Simulation summary

- freestanding (111)-oriented Hf0.5Zr0.5O2 thin film 5 cation layers thick, cut from the ferroelectric orthorhombic Pca2_1 phase, polar axis c, Hf and Zr in alternate planes, with 4 × (O added as a peroxide) on each face per 45 Å² cell: r2SCAN on r2SCAN+rVV10 geometries (remark: not checked against measurements; includes the effect of the field from its faces' net charge) surface excess energy per unit area relative to the parent crystal and gaseous O2 at 0 K, averaged over both sides 2.180 J/m2, relative energy (references: bulk monoclinic P21/c and free O2, 0 K) 672.1 meV per cation, reaction energy per O added to the bare film as a peroxide from O2 (negative if favourable) 0.543 eV